## Cu₂Se₃ (Pnma), spin-unpolarized
r2SCAN+rVV10 results
ΔE_f: -0.13 eV per atom

## Co2CrOsO6 (R-3)
r2SCAN+U results
max. atomic moment: 2.49 Bohr magnetons
volume magnetization μ_0M: 0.68 T
FM stabilisation energy against the most favourable competing order: -127 meV per magnetic atom

## Sc₅C₂ (P6₃/mmc)
r2SCAN meta-GGA results
calculated energy band gap: 0.00 eV

## Ti2MoCo4Al (P4/mmm), j: 0.0, double counting: fixed, bands: pbesol, kelvin: 600
PBEsol+DMFT at 600 K with J = 0 eV and a fixed double counting results
DMFT magnetic-ion character of the band-edge states (lesser of the two edge values, 0 if there is no gap or a broad band defines it): 0.00 %

## RbK₃Na₂Al₂H₁₂ (P4̄m2)
r2SCAN meta-GGA results
compression modulus: 29 GPa

## AgSc(TeO₃)₂ (P3̄)
r2SCAN meta-GGA results
total magnetic moment per atom: 0.00 μ_B/atom

## Ni₂FeNbO₆ (R3)
r2SCAN+U results
density: 5.75 g/cc
decomposition energy (negative if stable): 39 meV/atom

## Sb₂SiSe₅ (P2₁/c)
r2SCAN+rVV10 results
calculated minimum direct band gap: 0.49 eV

## Fe2O(O2)2 (I422)
r2SCAN+U results
compression modulus: 115 GPa

## V₃PdSb₃ (P2₁/c)
r2SCAN+rVV10 results
ΔE_f: -0.27 eV per atom

## KNa3Cr4Te8 (R-3m)
r2SCAN+rVV10 results
ΔE_f: -0.72 eV per atom

## Ca3LaGaSb4 (P21/c)
r2SCAN meta-GGA results
ΔE_f: -1.09 eV per atom

## La₂CuFeO₆ (R3̄), element: Cu
PBEsol+U+V results
average linear-response Hubbard U: 9.34 eV
average metal–ligand intersite Hubbard V from linear response: 1.10 eV
d-orbital contribution to the valence band maximum from PBEsol+U+V: 14 %

## NiFe₂O₄ (I2₁2₁2₁)
HSE06 hybrid DFT results
max. atomic moment: 4.01 Bohr magnetons
volume magnetization μ_0M: 0.32 T
FM stabilisation energy against the most favourable competing order: -176 meV per magnetic atom
lab value: NiFe2O4 (inverse spinel, Fd-3m): ordered moment 4.73 μB (for Fe, octahedral B site, neutron diffraction); NiFe2O4 (spinel, Fd-3m): saturation magnetisation 0.34 T (293 K)

## Bi₅Mn₇O₁₈ (P1̄)
r2SCAN meta-GGA results
total magnetic moment per atom: 0.00 μ_B/atom

## MgMn₂ZnGe₂ (P4mm)
r2SCAN meta-GGA results
max. atomic moment: 3.48 Bohr magnetons
volume magnetization μ_0M: 0.00 T
magnitude of the spin polarisation P at the Fermi energy: 0.00 %
FM stabilisation energy against the most favourable competing order: -81 meV per magnetic atom

## YRuVO₆ (P2₁/c)
r2SCAN meta-GGA results
density: 5.57 g/cc
decomposition energy (negative if stable): 145 meV/atom
cohesive energy of the solid: 6.02 eV per atom

## MnAl2Ge2 (P-3m1), double counting: fixed, bands: r2scan, kelvin: 600
r2SCAN+DMFT at 600 K with a fixed double counting results
DMFT magnetic-ion character of the band-edge states (lesser of the two edge values, 0 if there is no gap or a broad band defines it): 0.00 %
mean persistent Mn moment (DMFT): 3.94 Bohr magnetons

## NASICON-type Na₄Zr₂Ge₃O₁₂
HSE06 hybrid DFT results
total magnetic moment per atom: 0.00 μ_B/atom

## AlGe₃N₅ (P6₃mc)
r2SCAN meta-GGA results
cell volume per atom: 11.0 Å3/atom

## CuMoO₃ (C2/c)
r2SCAN+U results
compression modulus: 205 GPa

## PbSnI₃ (P3̄m1)
r2SCAN+rVV10 results
calculated energy band gap: 0.13 eV

## YRu₃P₄ (P6̄m2)
r2SCAN+rVV10 results
ΔE_f: -0.53 eV per atom

## BaCO3 (R-3c)
r2SCAN meta-GGA results
density: 3.84 g/cc
decomposition energy (negative if stable): 75 meV/atom
cohesive energy of the solid: 6.01 eV per atom
lab value: BaCO3 (Pnma): density 4.3 g/cm³ (synthetic)